Crystal, Space group, System, Theory, Remark, Result
bare (110)-oriented Mo, -, "band of the antisymmetric stretch of H bonded to Mo and Si (mixed with the symmetric stretch of H bonded to Mo and Si; one mode per cell) at the reacting site before the step SiH2* → SiH* + H* (earlier: SiH4 dissociates at its bond to H, then the fragment gives H to the face), A_cell = 1.1 nm²", rev-vdW-DF2, such values missed their lab check in r2SCAN+rVV10, harmonic wavenumber 1027 cm-1
a-SiO2 with 4.1 surface OH sites per nm², -, "band of the symmetric N-C stretch of CH3 bonded to N (one mode per cell) at the reacting site after the step O-H* + O-Hf(C5H5)(NMe2)2* → (O)2Hf(C5H5)(NMe2)* + HNMe2 (earlier: HfCp(NMe2)3 binds at O-H and loses NMe2 as HNMe2), A_cell = 1.5 nm²", rev-vdW-DF2, "such values missed their lab check in r2SCAN+rVV10; one small patch, and a learned potential made the glass; the product may have lower forms", harmonic wavenumber 904 cm-1
bare (111)-oriented Rh, -, "band of the skeletal bend at CH bonded to two C and Rh (mixed with the skeletal bend at Rh bonded to two C and 9 Rh; bend of CH bonded to two C and Rh; the highest in wavenumber of 3 such; one mode per cell) at the reacting site after the step RuCp2 → Ru(C5H5)* + C5H5*, A_cell = 1.0 nm²", rev-vdW-DF2, such values missed their lab check in r2SCAN+rVV10; the product may have lower forms, harmonic wavenumber 748 cm-1
AlN(10-10) surface with each top-layer Al capped by one NH2 and each top-layer N by one H, -, "band of the antisymmetric Al-N stretch of NH bonded to three Al (one mode per cell) at the reacting site before the step N-H* + MoO2Cl2 → N-MoO2Cl* + HCl, A_cell = 0.9 nm²", r2SCAN+rVV10, "less sure, as it couples to atoms that were held", harmonic wavenumber 665 cm-1
HfSiO4, I41/amd, "B on Si's site next to Si on Hf's site, charge -1, Cs symmetry, local vibrational mode: the 2nd highest of 3, mainly a stretch of O-B, in a phonon gap", RPBE at r2SCAN's lattice, "its lab check passed, but had no case like this", "harmonic wavenumber (96-site cell, one k-point) 830 cm-1"
amorphous Si3N4 with 4.3 NH2 and 4.3 NH per nm², -, "band of the Si-N stretch of NH bonded to Hf and two Si (one mode per cell) at the reacting site after the step N-H* + Hf(NMe2)4 → N-Hf(NMe2)3* + HNMe2, 1.2 nm² cell", DFT-PBEsol, "such values missed their lab check in r2SCAN+rVV10; one small patch, and a learned potential made the glass; the product may have lower forms", harmonic wavenumber 774 cm-1
hydroxyl-covered (0001) facet of hexagonal-phase La2O3 (10.0 OH/nm²), -, "band of the antisymmetric La-O stretch of O bonded to Hf and three La (one mode per cell) at the reacting site after the step O-H* + O-HfCl3* → (O)2HfCl2* + HCl (earlier: HfCl4 binds at O-H and loses Cl as HCl), A_cell = 1.2 nm²", DFT-PBEsol, such values missed their lab check in r2SCAN+rVV10; one of several forms of this termination; the product may have lower forms, harmonic wavenumber 480 cm-1
gallium arsenide, -, "oxygen-on-arsenic substitution neighboring interstitial hydrogen (O_As–H_i), charge +2, Cs symmetry, local vibrational mode: the 2nd highest of 5, a bend or wag of H across its bond to O", PBEsol at r2SCAN's lattice, -, "harmonic wavenumber (64-site cell, one k-point) 986 cm-1"
MgO, Fm-3m, "B on Mg's site next to Sc on Mg's site, charge 0, C1 symmetry, local vibrational mode: the 2nd highest of 2, an asymmetric O-B-O stretch", DFT (r2SCAN), "its lab check passed, but had no case like this", harmonic wavenumber 775 cm-1; harmonic wavenumber (¹⁰B in place of ¹¹B at the defect's B) 795 cm-1
clean Si(001)-2×1, -, "band of the Ge-Si stretch of SiH2 bonded to Cl and Ge (mixed with the motion of the slab's own bonds; one mode per cell) at the reacting site after the step SiH3Cl(g) → SiH2Cl* + H* (at the two atoms of one dimer (bare Si and bare Ge)), 2.4 nm² cell", rev-vdW-DF2, the product may have lower forms, harmonic wavenumber 343 cm-1
cadmium telluride, -, "phosphorus-on-tellurium substitution neighboring a phosphorus-on-tellurium substitution (P_Te–P_Te), charge +2, C1 symmetry, local vibrational mode: the 3rd highest of 7 found about its light atoms, shared by the defect's P and P", DFT (r2SCAN), -, "harmonic wavenumber 308 cm-1; harmonic wavenumber (64-site cell, one k-point) 314 cm-1"
zinc-blende InP, F-43m, "interstitial P, charge -1, C2 symmetry, local vibrational mode: the highest of 4 found about its light atoms, mainly a stretch of P-P", RPBE at r2SCAN's lattice, may depend on the cell's size and k-points, harmonic wavenumber 459 cm-1